Computed values

Task: estimate the HSE result for the InSnI3(11-20) surface (R-3) (8.0 Å film).
Answer: mean distance to the nearest neighbour 3.017 Å, distance between the film's outermost nuclei 6.867 Å and shortest distance between two atoms 2.917 Å